First-principles data

With SevenNet-l3i5+D3(BJ) (machine-learned potential), we obtain for BaSrZrTiO$_{6}$ [F$\bar{4}$3m, #216] a Voigt–Reuss–Hill shear modulus of 89.95 GPa, a Young's modulus E in the Hill approximation of 228.1 GPa, a highest Γ-point phonon frequency of the simulation cell of 809.4 cm⁻¹, an isotropic Poisson ratio (VRH) of 0.268, a longitudinal wave velocity of the polycrystalline aggregate of 7.104 km s⁻¹ and a transverse sound velocity v$_{t}$ of the polycrystalline aggregate of 4.000 km s⁻¹.
Calculations on HfMoN2 [P-6m2] with PET-OMat-S (machine-learned potential) yield a Voigt–Reuss–Hill shear modulus of 181.7 GPa, a Young's modulus E in the Hill approximation of 453.0 GPa, a c$_{11}$ of 521.9 GPa, a c$_{12}$ of 158.1 GPa, a c$_{13}$ of 176.4 GPa and a c$_{33}$ of 628.0 GPa.
Calculations on Al$_{2}$NP [R3m, #160] with PET-OMat-S (machine-learned potential) yield a Voigt–Reuss–Hill shear modulus of 60.94 GPa, a Young's modulus E in the Hill approximation of 154.3 GPa, a c$_{11}$ of 184.2 GPa, a c$_{12}$ of 52.64 GPa, a c$_{13}$ of 67.71 GPa and a c$_{33}$ of 265.8 GPa.
Calculations on TiMo6 [C2/m] with EAM (force field) yield a Voigt–Reuss–Hill shear modulus of 108.2 GPa, a Young's modulus E in the Hill approximation of 280.2 GPa, an isotropic Poisson ratio (VRH) of 0.294, a longitudinal wave velocity of the polycrystalline aggregate of 6.316 km s⁻¹, a transverse sound velocity v$_{t}$ of the polycrystalline aggregate of 3.409 km s⁻¹ and a θ$_{D}$^el of 450.7 K.